DFT results

Q: What does r2SCAN+rVV10 give for a surface Si atom (bonded to Co, and to O and 2 Cl of the adsorbate; 1.2 Å above the adsorbate-free surface's top heavy atom) beside reacted WOCl4 (split into Cl2OW (on Co and Si), Cl (on Si) and Cl (on Co and Si)) on clean Si-Co-Si trilayer-terminated CoSi<sub>2</sub>(111) (areal coverage of 0.91 per square nanometer) (remark: other products may be lower)?
A: The bond length Si-Co is 2.16 Å, the bond length Si-O (to the adsorbate) is 1.67 Å, the shortest bond length Si-Cl (to the adsorbate) is 2.05 Å and the longest bond length Si-Cl (to the adsorbate) is 2.39 Å.